Within r²SCAN, MgZn5 (P6/mmm) is found to have a worst-axis ρ0λ of 10.5 ×10⁻¹⁶ Ω m².